When the (110) surface plane of Au1 Ni2 Pt3 [P4/mmm, no. 123] (film thickness 3.9 Å) is calculated with LDA, the net magnetic moment is 0.5 μB per atom.

We ran r²SCAN on Co4 In1 Mn2 Zn1 [P4/mmm, no. 123] and found that its net magnetic moment is 1.4 μB per atom.

We ran r²SCAN on the (100) surface plane of paramontroseite VO2 (film thickness 13.9 Å) and found that its net magnetic moment is 0.3 μB per atom.

When ordered Ba0.5Sr0.5Co2O3 [C2/m, no. 12] is calculated with PBEsol (remark: doubtful: it relaxed to a cell whose proportions differ from the given one's by over 8%), the net magnetic moment is 0.4 μB per atom.

When Co4PdNi [P3m1] is calculated with HSE06, the net magnetic moment is 1.5 μB per atom.

When Mo3 Pd1 Se8 [R-3, no. 148] is calculated with HSE06, the net magnetic moment is 0.3 μB per atom.

When a (100)-cut slab of Fe1 Ni4 (~7 Å thick ({211} of the parent cubic lattice), outermost Ni replaced by Pd) is calculated with PBEsol, the net magnetic moment is 1.0 μB per atom.

We ran HSE06 on the (110) surface plane of Ni1 O4 V1 [C2/c, no. 15] (film thickness 9.0 Å) and found that its net magnetic moment is 0.3 μB per atom.

When the (010) surface plane of B4 Mn1 [Pnnm, no. 58] (film thickness 10.7 Å) is calculated with HSE06 (remark: doubtful), the net magnetic moment is 0.2 μB per atom.

We ran LDA on a (001)-cut slab of Fe2 Ni6 Pd1 (slab thickness of about 7 Å, indexed in the ordered cell, Ni atoms nearest the surface replaced with Mn) and found that its net magnetic moment is 1.8 μB per atom.

When the (100) surface plane of Ca1 Fe1 Mn1 Si2 [I-4m2, no. 119] (film thickness 3.8 Å) is calculated with PBEsol (remark: doubtful), the net magnetic moment is 0.9 μB per atom.

When KFeMo2O8 [P-3m1] is calculated with PBEsol, the net magnetic moment is 0.4 μB per atom.

We ran r²SCAN on the (010) surface plane of Mn6 Si1 V5 [Cmmm, no. 65] (film thickness 12.0 Å) (remark: doubtful) and found that its net magnetic moment is 0.5 μB per atom.

When a (10-10)-cut slab of Cu2 Mg1 Pd3 (~7 Å thick ({211} of the parent cubic lattice), outermost Cu replaced by Ni) is calculated with HSE06, the net magnetic moment is 0.2 μB per atom.

We ran PBEsol on Al1 Mn2 W1 [Fm-3m, no. 225] and found that its net magnetic moment is 0.2 μB per atom.

We ran optB88-vdW on the (110) surface plane of Cr1 Mn2 Ni1 [P4/mmm, no. 123] (film thickness 4.1 Å) (remark: doubtful) and found that its net magnetic moment is 1.1 μB per atom.

We ran EV93 on L12 Fe3Ge and found that its net magnetic moment is 1.6 μB per atom. Measurements on it find a saturation moment per atom of 1.65 μB (cubic L1_2 (ε1), 0 K).

We ran r²SCAN+D3(BJ) on a sheet of CoC4N2H8O4 [C2/m] (2 layers) and found that its net magnetic moment is 0.2 μB per atom.

When the (001) surface plane of Cr1 P4 [C2/c, no. 15] (film thickness 7.9 Å) is calculated with HSE06 (remark: doubtful), the net magnetic moment is 0.2 μB per atom.

We ran PBEsol on the (001) surface of NaReF6 [Fm-3m] (12.6 Å film) and found that its net magnetic moment is 0.2 μB per atom.

We ran PBEsol on the (001) surface plane of Co6 Mn5 Si1 [Immm, no. 71] (film thickness 17.8 Å) and found that its net magnetic moment is 1.7 μB per atom.

We ran HSE06 on the (100) surface plane of Al1 Fe2 Zn1 [I-4m2, no. 119] (film thickness 3.6 Å) and found that its net magnetic moment is 1.4 μB per atom.

When the (11-20) surface plane of Co5 Fe3 [P3m1, no. 156] (film thickness 6.1 Å) is calculated with r²SCAN (remark: doubtful: the cells may differ in a second way, such as a distortion that only some of them made, so their differences needn't come from the stated change), the net magnetic moment is 2.3 μB per atom.

We ran PBEsol on the (100) surface plane of Cr1 O4 Pd1 [I41md, no. 109] (film thickness 9.5 Å) and found that its net magnetic moment is 0.2 μB per atom.